The complex formed by a Lu-for-Hf substitution and a Zr-for-Hf substitution in baddeleyite-type hafnium oxide (charge 0, spin 1/2, about C1 symmetry, nucleus: Hf with 7 O at 2.04 to 2.21 Å, 2.21 Å from the atom with the most spin) was studied in hybrid DFT (HSE06) (remark: the isotropic part lacks core polarization), where its ¹⁷⁷Hf A-tensor eigenvalue of smallest magnitude equals -13.5 MHz, its intermediate-magnitude principal value of the ¹⁷⁷Hf hyperfine tensor equals -14.4 MHz and its principal component of A(¹⁷⁷Hf) with the largest absolute value equals -16.0 MHz.